* Ga4Se3S in No. 156, -1.2% (0001) biaxial strain: PBE+D3(BJ) calculated E_g (direct) 1.187 eV